- the gas-phase dissociation GaCl2(dmae) → GaCl2 + dmae, dmae: 2-dimethylaminoethoxo: ωB97M-V//ωB97X-D3(BJ) (remark: not checked against measurements) 0 K bond dissociation energy 4.77 eV
- the aqueous cleavage of the Si-N bond of Si(NH2)2F-N(SiH3)2 (a cluster model of silicon nitride) by water, 3 further explicit waters, in pure water, associative path: r2SCAN-D4/SMD//B3LYP-D4 (remark: this method missed its lab check; in ωB97M-V/SMD it lies below a neighboring minimum, so is no barrier from that side) ΔG of TS1 for Si-O bond formation at 25 °C with respect to the separate reactants 40.6 kJ mol⁻¹, G$_{rel}$ (TS5, H transfer, 25 °C, zero at separated reactants) 4.1 kJ mol⁻¹, Gibbs energy of the seventh transition state relative to the separated reactants (Si-N breaks, 25 °C) 11.6 kJ/mol
- zero-bias MIM junction of FE Hf$_{0.5}$Zr$_{0.5}$O$_{2}$(001) (Pca2_1) with W(110) on both sides, 8 cation planes thick, ordered alloy, bcc W strained to fit the film, abrupt single-domain model, polarization counted from cubic fluorite, with Al in place of all the outermost cations and 1/2 O removed for each outermost cation at its top interface, polarized away from the top interface, planes counted from the interface that the polarization points away from: r2SCAN+rVV10 (remark: not checked against measurements) N(E$_{F}$) in cation plane 1 0.013 per eV per cation, N(E$_{F}$) in cation plane 2 0.0052 per eV per cation, N(E$_{F}$) in cation plane 3 0.00040 per eV per cation, N(E$_{F}$) in cation plane 4 3.2e-05 per eV per cation, N(E$_{F}$) in cation plane 5 5.3e-05 per eV per cation, N(E$_{F}$) in cation plane 6 0.00066 per eV per cation
- gaseous ZnCpMe, name: (cyclopentadienyl)(methyl)zinc: ωB97M-V without VV10//ωB97X-D3(BJ) μ 0.23 D
- gaseous HOI, name: hypoiodous acid: ωB97M-V without VV10//ωB97X-D3(BJ) (remark: not checked against measurements) electronic contribution to the mean static polarizability 5.94 Å3
- gallium interstitial in amorphous Si$_{3}$N$_{4}$, q = +1, midgap Fermi level, mean over the most stable site in each supercell: HSE06 on r2SCAN geometries (remark: not checked against measurements; a learned potential made the glass; the guest binds to a flaw of the glass in some cells; the glass settled further in some cells) solution energy relative to a free gallium atom -1.72 eV
- O$_{2}$ interstitial in amorphous In-Ga oxide with a cation ratio of In:Ga = 1:2, at a site next to a void, relaxing in charge state 0 to triplet O$_{2}$ with one O–In bond of 2.61 Å and the other O not bonded to any metal, Fermi level at the CBM, relative to O$_{2}$ gas: r²SCAN (remark: a learned potential made the glass; not checked against measurements, and a related check on crystals missed; without dispersion; one site in one model) E$_{f}$ (q = 0) 0.59 eV, E$_{f}$ (q = -1) 0.03 eV, E$_{f}$ (q = -2) -0.30 eV
- amorphous InGaZnO4 of low density (5.24 g/cm³), In atom (bonded to 6 O; to 5 O without the defect; 2.78 Å from the defect) at interstitial H (charge -1; as a hydroxyl; nearest metals Ga at 2.5 Å, In at 2.6 Å, In at 2.8 Å, In at 2.8 Å and In at 3.1 Å): LAK on r2SCAN geometries (remark: such values missed their lab check, which had only other elements; a learned potential made the glass; metals trap two of the electrons, and in HSE06 such forms are almost never as stable as charge +1) QCC C_Q for In-115 222 MHz
- beta-Si3N4 (P63/m), interstitial C, charge +1, C1 symmetry, atom: the defect's C, with 2 N and 1 Si as neighbours: r²SCAN single-atom spring constant k$_{max}$ along the stiffest direction with all other atoms clamped 56.9 eV/Å², on-site force constant along the intermediate principal axis (all other atoms fixed) 27.3 eV/Å², lowest eigenvalue of the single-atom Hessian (all other atoms frozen) 8.32 eV/Å²
- amorphous InZnO_x (In/Zn = 1/1), Zn atom (neighbours O at 1.91, 1.94, 2.03 and 2.03 Å; nearest metal Zn at 2.94 Å; 4.0 Å from the defect) at an O vacancy (charge +2; the missing O was bonded to 4 In; nearest metals In at 2.1 Å, In at 2.3 Å, In at 2.6 Å, In at 2.7 Å and Zn at 3.0 Å): r2SCAN ΔSCF (remark: not checked against measurements; a learned potential made the glass; includes a lasting rearrangement of the glass; without the cell's charged background, about 0.2 eV higher per unit of positive charge) Zn 2p BE shift vs. mean Zn BE of the defect-free film -0.04 eV
- monoclinic HfO$_{2}$ (P2$_{1}$/c), complex formed by a N substitutional on O and an O monovacancy, charge +1, on the O site with 3 Hf at 2.04 to 2.14 Å and the O site with 4 Hf at 2.14 to 2.25 Å, atom: Hf with 5 O at 2.05 to 2.25 Å and 1 N at 2.07 Å, 2.1 Å from the defect: PBEsol ΔSCF on r2SCAN geometries (remark: such values missed their lab check, which had only other elements; the frozen core may make Hf's shifts 10 to 20% too large) Hf 4f core-level binding energy shift from the defect-free crystal -0.15 eV
- the gas-phase reaction InBr3(thf) → InBr3 + THF, thf: tetrahydrofuran: a collision-limit estimate on ωB97M(2)//PBE0-D3(BJ) (remark: not checked against measurements) log10 of the upper limit to the high-pressure-limit rate constant (s⁻¹) at 200 °C 6.3, log10 of the upper limit to the high-pressure-limit rate constant (s⁻¹) at 300 °C 8.4, log10 of the upper limit to the high-pressure-limit rate constant (s⁻¹) at 400 °C 9.8
- gaseous Ru(cyclo[C(CHCH3)CHCHCHCHCH])(CH2CHCHCH2): ωB97X-D3(BJ) dipole moment μ 1.99 D
- aqueous-phase [Pb(HO$_{2}$)$_{3}$]−, distorted trigonal pyramidal, singlet, ligand bound by 3 O, protonated at O ×3; ligand, in any protonation state: peroxide: B3LYP-D4/C-PCM with no outer waters Pb–O bond distance to the ligand 2.353 angstrom
- GaN (P6$_{3}$mc), 1/3[$\bar{1}$$\bar{1}$23](11$\bar{2}$2) slip, d = 1.02 Å between the atomic planes on either side of the cut: LDA on r2SCAN geometries (remark: not checked against measurements) γ$_{us}$ (normal and lateral relaxation) 3344 mJ/m²
- the gas-phase dissociative ionization e⁻ + RhH(chd) → Rh(chd)⁺ + H + 2 e⁻, chd: 1,3-cyclohexadiene: ωB97M-V//ωB97X-D3(BJ) (remark: not checked against measurements) 0 K thermochemical threshold energy 8.76 eV
- bimolecular oxidative-addition reaction between RhCl(CO)$_{2}$(g) and N$_{2}$H$_{4}$(g) producing Rh(NH$_{2}$)$_{2}$Cl(CO)$_{2}$(g): ωB97M-V//ωB97X-D3(BJ) (remark: spin-contaminated) Eckart tunneling correction factor for the highest transition state at 100 °C 1.3, Eckart tunneling correction factor for the highest transition state at 200 °C 1.2, Eckart tunneling correction factor for the highest transition state at 300 °C 1.1, Eckart tunneling correction factor for the highest transition state at 400 °C 1.1
- aqueous conversion of [Pb(NH3)(H2O)5]²⁺ (distorted pentagonal pyramidal, singlet) to [Pb(NH3)(H2O)3]²⁺ (seesaw, singlet), H₂O(l) used to balance the equation: r2SCAN-D4/SMD//B3LYP-D4 with no outer waters (remark: not checked against measurements) standard ΔG at 25 °C -4.3 kJ mol⁻¹
- CF$_{3}$ adsorbate on a bare germanium (100) substrate, p(2×2) buckled-dimer surface, associative (non-dissociative) adsorption at 0.78 nm⁻²: r2SCAN+rVV10 surface distortion energy 0.60 eV, energy cost of distorting the adsorbate from its free geometry to its adsorbed geometry 0.19 eV, adsorbate-surface interaction energy relative to the deformed fragments -3.14 eV, change in nonlocal dispersion energy on adsorption -0.16 eV, zero-point energy change upon adsorption (ΔZPE) 0.03 eV, maximum harmonic frequency of the adsorbate 1115 cm^-1
- RuAl (Pm$\bar{3}$m), under equibiaxial tensile strain in the (100) plane, relaxed along the normal: r²SCAN (remark: run without spin, though a magnetic state lies lower at the highest stress) average in-plane true stress at 0.8% biaxial strain 2.78 GPa, average in-plane true stress at 2% biaxial strain 6.73 GPa, average in-plane true stress at 4% biaxial strain 12.9 GPa, average in-plane true stress at 6% biaxial strain 18.5 GPa, average in-plane true stress at 8% biaxial strain 23.3 GPa, average in-plane true stress at 10% biaxial strain 27.3 GPa
- diamond cubic Si (Fd-3m), Ga on Si's site next to interstitial Fe, charge 0, spin 3/2, about C3v symmetry, nucleus: Fe with 9 Si at 2.44 to 2.80 Å and 1 Ga at 2.49 Å, part of the defect and with the most spin: r2SCAN on HSE06 geometries integrated spin magnetization in the atom's Voronoi volume 2.626 electrons
- gaseous Al(SiH3)3, name: tris(silyl)aluminium: binary-encounter-Bethe (BEB) theory on Hartree-Fock orbitals with an ωB97M-V threshold (remark: not checked against measurements) total ionisation cross section σ$_{ion}$ for 10 eV electrons 0.459 Å², total ionisation cross section σ$_{ion}$ for 12 eV electrons 1.51 Å², total ionisation cross section σ$_{ion}$ for 15 eV electrons 4.08 Å², total ionisation cross section σ$_{ion}$ for 20 eV electrons 8.60 Å², total ionisation cross section σ$_{ion}$ for 30 eV electrons 14.2 Å², total ionisation cross section σ$_{ion}$ for 50 eV electrons 17.2 Å²
- clean (110) facet of W, bis(ethylbenzene)molybdenum adsorbed on a full inhibitor layer of butanal (bound by butanal → C4H7O* + ½ H2; 4.0 per nm²), less one molecule per cell,, lateral cell area: 1.48 nm²: r2SCAN+rVV10 nearest molecule-to-inhibitor H-H distance 2.03 angstrom, height of the precursor Mo atom above the topmost heavy atom of the undisturbed layer 1.3 angstrom, net molecular charge in the adsorbed state (Bader partitioning) 0.32 e
- one argon atom on suspended defect-free monolayer 1H-WS$_{2}$: rev-vdW-DF2 on r2SCAN+rVV10 geometries (remark: r2SCAN+rVV10 missed its lab check on the few such cases measured) E(physisorbed system) − E(clean surface) − E(free adsorbate) -0.098 eV
- Si-terminated CoSi$_{2}$(111) surface with one Si atom at 1.5 Å depth replaced by B: BEEF-vdW on rescaled rev-vdW-DF2 geometries (remark: the same calculation in rev-vdW-DF2 missed its lab check on pure metals; the thin clean slab is slightly more stable with its upper planes slid) substitution energy E$_{sub}$ with BH$_{3}$ gas minus 3/2 H$_{2}$ as the B reservoir and solid Si as the Si reservoir 0.55 eV
- amorphous InGaO_x (In/Ga = 3/1), In atom (bonded to 5 O; 3.51 Å from the defect) at interstitial H (charge -1; as H on metal; nearest metals In at 1.8 Å, In at 1.9 Å, Ga at 2.8 Å, Ga at 3.2 Å and In at 3.5 Å): r²SCAN (remark: not checked against measurements; a learned potential made the glass; usually not the lowest form at this charge; without the cell's charged background, about 0.2 eV higher per unit of positive charge; with the core hole its sign may differ) ΔE$_{B}$(In 1s, initial state) with respect to the pristine-film In average 0.27 eV, initial-state ΔBE(In 1s) vs. the same atom without the defect -0.16 eV
- suspended 6-cation-layer-thick TiO$_{2}$ membrane cut parallel to the (001) plane of anatase (I41/amd), in-plane cell optimized, areas taken as A$_{0}$ (as cut), no surface passivation: r2SCAN+rVV10 (remark: not checked against measurements) lower principal in-plane strain from the bulk's lattice (positive if tensile) -8.12 %, higher principal in-plane strain from the bulk's lattice (positive if tensile) 1.05 %, energy gained by relaxing the in-plane lattice 77.4 meV per cation
- the first transition state in the aqueous cleavage of the B-F bond of [B(OH)2F-F]⁻ by acid hydrolysis with H3O⁺, 3 further explicit waters, etchant at 1 mol/L, dissociative path; at this point: B-F breaks and H transfer: ωB97M-V/SMD//B3LYP-D4 WBI(B–F_leaving) 0.24, charge of the central B in Knizia's intrinsic atomic orbital scheme 1.02 e, IAO partial charge of the leaving fluorine atom -0.58 e
- CoCp(CO)2 adsorbed on amorphous SiO2 with 4.1 OH per nm², coverage 0.69 per nm², intact: HSE06-D3//r2SCAN+rVV10 (remark: the same calculation in r2SCAN+rVV10 missed its lab check; one small patch, and a learned potential made the glass; the surface is metastable, as it has a lower form) adsorption energy, negative when adsorption is favourable -0.94 eV
- Al(100) surface carrying 0.8 adsorbed fluorine atoms per nm², with no termination before adsorption, reaction HF(g) → F(surface) + 1/2 H2(g), lateral cell area of 1.27 nm²: RPBE//r2SCAN+rVV10 (remark: r2SCAN+rVV10 missed its lab check) coverage-averaged reaction energy, 0 → this coverage -1.15 eV
- zinc-blende GeSi (F$\bar{4}$3m), Cr substitutional on Si: HSE06 (remark: this method missed its lab check) q$_{max}$ (stable charge states) 0.00 e, lowest thermodynamically stable charge state -1 e
- PbTiO$_{3}$ in its perovskite form, (001) film at +3% biaxial strain, space group Pmc21: HSE06 on r2SCAN+rVV10 geometries (remark: not checked against measurements; functionals give different space groups) calculated E$_{g}$ 3.4 eV